DFT results

compound	symmetry	case	method	effective mass of electrons [m₀]	measured
ordered Mg0.5Zn0.5SnSb2	P222_1, no. 17	(2,2) superlattice	DFT-r2SCAN	0.03	-
RhBiS	P2_13, no. 198	-	DFT-PBEsol	0.43	-
SnSe2	I-42d	-	DFT-HSE06	0.29	SnSe2 (trigonal, P-3m1): electron mass = 2.9 m_e (density-of-states)
Cs2PtH2	I4/mmm	-	DFT-r2SCAN	0.41	-